Computed values

## Al4 Fe5 Si1 [P4/mmm, tetragonal]
PET-OMat-S (machine-learned potential) results
cell volume per atom: 11.6 A^3/atom